(1-102)-oriented α-Al2O3 with a hydroxylated surface (4.1 terminal and 4.1 bridging OH sites/nm²), band of the bend of OH bonded to three Al (the higher in wavenumber of 2 such; 4 modes per cell) at the reacting site before the step O-H* + HfCl4 → O-HfCl3* + HCl, computational cell 1.2 nm² in area by r2SCAN+rVV10 (remark: such values missed their lab check in r2SCAN+rVV10) → lowest harmonic normal-mode frequency within the band 1228 cm⁻¹, harmonic frequency ω of the band's highest-frequency mode 1258 cm⁻¹
polar orthorhombic (space group No. 29) Hf0.5Zr0.5O2 co-substituted with La (6.25% of cation sites) and Gd (6.25% of cation sites) plus compensating O-site vacancies (3.12% of O sites), stress-free, single Hf14Zr14La2Gd2O62 special quasirandom structure, collective polarization reversal through the nonpolar tetragonal intermediate by HSE06 on r2SCAN+rVV10 geometries (remark: not checked against measurements; the tetragonal structure is distorted; the reversed state isn't stable) → barrier for reaching the tetragonal structure 22.8 meV per formula unit
atomic O on the Si-terminated Mo3Si(110) surface, the most weakly bound atom of an adsorbed layer of 10.3 O atoms/nm² (7 per cell), with the others left on the surface, most stable site by rev-vdW-DF2 → maximum displacement of a substrate atom due to all O atoms in the supercell 0.24 angstrom, energy cost of the host-lattice distortion caused by all O atoms in the cell together 0.99 eV
Rh(111) (clean surface), C atom (bonded to 3 H and N; one of 3 alike) of intact adsorbed AlH3(NMe3), at a coverage of 1.01/nm² by PBEsol ΔSCF on r2SCAN+rVV10 geometries (remark: not checked against measurements; partly dissociated, with a bond stretched by over 18%; the hole is probably overscreened in this small cell; a charge-transfer final state, so the main line may lie higher) → core-level C 1s binding-energy shift (relative to C bonded to 3 H and N in gaseous AlH3(NMe3), after adding the adsorbate-free surface's work function) 0.58 eV
reaction of adsorbed Ir(CH2CHCH2) with adsorbed O to give adsorbed Ir and adsorbed CH2CH(CH2)O on the (100) surface of iridium by harmonic transition-state theory on r2SCAN+rVV10//rev-vdW-DF2 (remark: the same calculation in rev-vdW-DF2 missed its lab check on barriers; the saddle is only one stage's, and another may be higher; DFT didn't follow the whole path; an earlier saddle may be higher) → log₁₀(k_1/s⁻¹), forward step, per site with θ = 1 for each adsorbed reactant, T = 200 °C -1.2, log₁₀(k_1/s⁻¹), forward step, per site with θ = 1 for each adsorbed reactant, T = 300 °C 1.2, log₁₀(k_1/s⁻¹), forward step, per site with θ = 1 for each adsorbed reactant, T = 400 °C 2.9, log10(k_rev/s⁻¹) at 300 °C, per site at unit coverages 4.8
4H-SiC, (C_i + C_Si) complex, 4H polytype, charge -1, spin 1/2, on the quasi-cubic site of Si, about Cs symmetry, nucleus: C with 1 C at 1.51 Å and 3 Si at 1.83 to 1.94 Å, 1.51 Å from the atom with the most spin by PBEsol on HSE06 geometries → isotropic ¹³C hyperfine coupling constant -16.0 MHz, dipolar part of the ¹³C hyperfine interaction, (A∥ − A_iso)/2 2.86 MHz, spin density integrated over the atom's Voronoi cell 0.036 electrons
a-GaZnO (Ga:Zn = 1:1), O atom (bonded to 2 Ga and 1 Zn; 3.09 Å from the defect) at interstitial H (charge -1; as H on metal; nearest metals Zn at 1.6 Å, Zn at 1.8 Å, Ga at 3.1 Å, Ga at 3.1 Å and Zn at 3.3 Å) by LAK on r2SCAN geometries (remark: such values missed their lab check; a learned potential made the glass; usually not the lowest form at this charge) → ¹⁷O NMR quadrupolar coupling parameter C_Q 4.95 MHz
Pd(111) + 1.0 Br nm⁻² (terrace), etch step *PdBr + *Br → PdBr2(g) (the Pd is an adatom, and takes Br from the terrace), periodic surface cell, 1.05 nm² in area by r2SCAN+rVV10 (remark: another form of the site takes a further ligand with no barrier; r2SCAN+rVV10's magnetism here may be an artefact; the open-shell product is less sure) → ZPE correction to the reaction energy toward the non-interacting products -0.03 eV
amorphous In-Ga-Zn oxide (In:Ga:Zn = 3:1:2), O atom (bonded to 3 In and 1 Zn; 3.81 Å from the defect) at interstitial H (charge -1; as a hydroxyl; nearest metals Ga at 2.3 Å, Zn at 2.5 Å, In at 2.6 Å, In at 2.8 Å and Zn at 2.8 Å) by DFT (r2SCAN) (remark: not checked against measurements; a learned potential made the glass; it may ionize in a larger cell; metals trap two of the electrons, and in HSE06 such forms are almost never as stable as charge +1; without the cell's charged background, about 0.2 eV higher per unit of positive charge; with the core hole its sign may differ) → O 1s binding energy shift in the initial-state approximation, relative to the O mean in the pristine film -0.06 eV, ΔE_B(O 1s, initial state) with respect to the same site in the defect-free cell 0.02 eV
SiH2CH3 adsorbed on Co/Si-terminated CoSi(100) precovered with 0.6 iPr-dad per nm², 1.56 nm² cell, iPr-dad: 1,4-diisopropyl-1,4-diazabutadiene by RPBE//rev-vdW-DF2 (remark: the same calculation in rev-vdW-DF2 missed its lab check on clean surfaces) → ΔE_f (vs. CH4(g), SiH4(g), H2(g)) -0.28 eV
gaseous MnI(CO)3, name: tricarbonyliodomanganese by G0W0@ωB97X-D3(BJ)//ωB97X-D3(BJ) (remark: not checked against measurements; a ground state's spin is unsure) → binding energy of occupied level 7 counted down from the HOMO, degenerate levels counted once 16.7 eV, binding energy of occupied level 8 counted down from the HOMO, degenerate levels counted once 17.2 eV, binding energy of occupied level 9 counted down from the HOMO, degenerate levels counted once 19.4 eV, binding energy of occupied level 10 counted down from the HOMO, degenerate levels counted once 19.9 eV, binding energy of occupied level 11 counted down from the HOMO, degenerate levels counted once 20.6 eV, binding energy of occupied level 12 counted down from the HOMO, degenerate levels counted once 35.4 eV
H2O adsorbed on Mo(321) with an F precoverage of 10.8 nm⁻², slab area 1.11 × 10⁻¹⁴ cm² per cell by rev-vdW-DF2 (remark: this method missed its lab check on clean surfaces; it binds differently on the clean surface) → ΔE_ads relative to the clean surface (positive = weaker adsorption) 0.41 eV
short-circuited Al(111)/wurtzite AlN(0001)/Al(111) capacitor, 12 cation planes thick, fcc Al strained to fit the film, abrupt single-domain model, at the interface that the polarization points away from by r2SCAN+rVV10 (remark: not checked against measurements; an electrode reconstructed) → interplanar distance from the film's interfacial cation layer to the nearest electrode plane 2.86 angstrom, first-layer buckling of the electrode 2.01 angstrom, Bader charge per unit area of the electrode half nearer the interface 6.88 e/nm², average Bader charge of the film's outermost N atoms -2.41 e, max. height of film N above the film's terminating cation layer 0.61 angstrom
polar Pca2₁ phase of HfO2 with 6.25 cat.% Ca and compensating vacancies on 3.12% of O sites, (111) film biaxially strained by -2%, one Hf30Ca2O62 SQS, P reversal in 32 f.u., lowest path found, path unconstrained by r2SCAN+rVV10 → cell volume per cation at the saddle point 33.04 Å³, computed electronic band gap (at the transition state) 4.29 eV
a-InGaZnO (In:Ga:Zn = 3:2:1), O atom (bonded to 1 In and 2 Ga; 2.79 Å from the defect) at an O vacancy holding one H (charge -1; as H on metal; the missing O was bonded to 2 In and 2 Ga; nearest metals Ga at 1.6 Å, Ga at 1.7 Å, In at 2.5 Å, In at 2.9 Å and In at 3.5 Å) by HSE06 on r2SCAN geometries (remark: such values missed their lab check; a learned potential made the glass; metals trap two of the electrons, and in HSE06 such forms are almost never as stable as charge +1; includes a lasting rearrangement of the glass) → ¹⁷O NMR quadrupolar coupling parameter C_Q 4.71 MHz
HfF4(100) with a single HfF4 unit added, reaction Hf* + 4 F* + 2 Si(CH3)3(OCH3)(g) → HfF2(OCH3)2(g) + 2 SiF(CH3)3(g) at the added Hf atom (originally bonded to 6 F), periodic surface cell, 1.52 nm² in area by r2SCAN+rVV10 (remark: this method missed its lab check on which materials etch) → ΔE_overall per atom removed 1.83 eV
bare AlN(10-10), N atom (in C5H16NSi2; bonded to H and 2 Si, and to Al of the surface) of reacted SiMe3(NHSiMe3) (split into C5H16NSi2 (on Al and N) and CH3 (on Al)), coverage 0.59 per nm² by r2SCAN+rVV10 (remark: other products may be lower) → interatomic distance between bonded N and H atoms 1.02 angstrom, d_min(N–Si) 1.83 angstrom, distance from N to its farthest bonded Si neighbor 1.85 angstrom, distance from adsorbate N to the bonded surface Al atom 1.99 angstrom, z − z(top heavy atom of the adsorbate-free surface) 1.8 angstrom
hydroxyl-terminated wurtzite ZnO(0001) with bridging OH at a surface density of 5.6 nm⁻², Al atom (bonded to 3 Cl, and to 2 O of the surface) of intact adsorbed AlCl3, at a coverage of 0.92/nm² by r2SCAN ΔSCF on r2SCAN+rVV10 geometries (remark: not checked against measurements; the slab has an unscreened polarization field; partly dissociated, with a bond stretched by over 18%; at best metastable, as a reacted form is lower; a bond of the surface opens) → aluminum 2p3/2 core-electron binding energy shift (ΔCEBE) from Al bonded to 3 Cl in gaseous AlCl3 -4.75 eV, ΔBE_initial(Al 2p3/2) vs. Al bonded to 3 Cl in AlCl3(g) -3.51 eV, core-hole screening part of the Al 2p3/2 CLS relative to Al coordinated to 3 Cl in an isolated AlCl3 molecule -1.24 eV
rhombohedral BaTiO3 [R3m], Si on O's site by hybrid DFT (HSE06) (remark: the host's gap is unsure) → (4+/2+) thermodynamic transition level above the valence band edge 3.35 eV, (4+/2+) thermodynamic transition level below the conduction band edge 0.81 eV, (2+/0) thermodynamic transition level above the valence band edge 3.80 eV, (2+/0) thermodynamic transition level below the conduction band edge 0.36 eV
the third transition state in the aqueous cleavage of the Ge-Si bond of GeH(OH)2-SiH3 (a cluster model of SiGe) by OH⁻ with N(CH3)4⁺, 3 further explicit waters, etchant at 1 mol/L, its parts already together, associative path; at this point: H transfer by ωB97M-V/SMD//B3LYP-D4 → partial charge on the central Ge from IAO population analysis 1.45 e, q_IAO(leaving Si) -0.03 e
amorphous In-Ga-Zn oxide (In:Ga:Zn = 1:3:6), Zn atom (with a share of the trapped electrons; neighbours O at 1.96, 2.02 and 2.03 Å; nearest metal Zn at 2.51 Å; 2.81 Å from the defect) at interstitial H (charge -1; as a hydroxyl; nearest metals Zn at 2.3 Å, Zn at 2.3 Å, Zn at 2.6 Å, Zn at 2.7 Å and In at 2.8 Å) by DFT (r2SCAN) (remark: not checked against measurements; a learned potential made the glass; metals trap two of the electrons, and in HSE06 such forms are almost never as stable as charge +1; without the cell's charged background, about 0.2 eV higher per unit of positive charge; with the core hole its sign may differ) → Zn 1s binding energy shift in the initial-state approximation, relative to the Zn mean in the pristine film 0.67 eV, ΔE_B(Zn 1s, initial state) with respect to the same site in the defect-free cell 0.76 eV
(010)-oriented freestanding β-Ga2O3 (C2/m) film 10 cation layers thick, reference cell for hkl: 12.2 × 3.0 × 5.8 Å, adsorbate loading per face: 2 H2O per 69 Å² by LDA on r2SCAN+rVV10 geometries (remark: not checked against measurements; sensitive to the arrangement of H) → absolute value of the vacuum-level discontinuity across the film 1.21 eV
(001)-oriented polar orthorhombic HfO2 (space group Pca2_1) between short-circuited titanium-terminated TiB2(0001) electrodes, 8-cation-layer monodomain film, abrupt interfaces, AlB2-type TiB2 electrodes strained to match, cubic fluorite as the polarization reference by TASK on r2SCAN+rVV10 geometries (remark: not checked against measurements) → out-of-plane electric field in the film (negative when opposite to the polarization) -3.5 MV/cm
beta-Si3N4 [#176], Rh_i, charge -2, spin 1/2, about C3h symmetry, nucleus: Si with 4 N at 1.73 to 1.75 Å, 3.08 Å from the atom with the most spin, mean of 6 alike by PBEsol on HSE06 geometries (remark: this charge is never the stable one; the isotropic part lacks core polarization) → ²⁹Si isotropic hyperfine coupling constant 2.39 MHz, axial component b of the ²⁹Si hyperfine tensor (A∥ = a + 2b) -0.33 MHz